tetragonal lead copper oxide PbCuO2 in P4/mmm, no. 123 by MACE-MPA-0 (machine-learned potential) → formation energy -0.9 eV/atom
SnNb2S6 in P-3m1 by PBE+D3(BJ) → formation energy -0.9 eV/atom
rhombohedral potassium silver bromide KAgBr3 in R3c, no. 161 by PET-OMat-S (machine-learned potential) → formation energy -1.0 eV/atom
tetragonal ordered Hf0.75Ti0.25O2 in I-42m, no. 121 by PBE → formation energy -3.3 eV/atom
rhombohedral Al2Cs2O3S in R-3m, no. 166 by r2SCAN (remark: doubtful: it includes the strain energy of another functional's geometry) → formation energy -2.5 eV/atom
Y2In3N5 in I4/mmm by PBE → formation energy -0.7 eV/atom
cubic Sb4Si3 in I-43d, no. 220 by PET-OMat-S (machine-learned potential) → formation energy 0.3 eV/atom
orthorhombic intermetallic FeMn3 in Pmmm, no. 47 by PET-OMat-S (machine-learned potential) → formation energy 0.0 eV/atom